First-principles data

HSE03 gives ordered Mg0.5Hg0.5Se in P-4m2 (remark: doubtful: it includes the strain energy of another functional's geometry) a ΔH_mix relative to MgSe (F-43m) and HgSe (F-43m) of 8.797 meV/atom.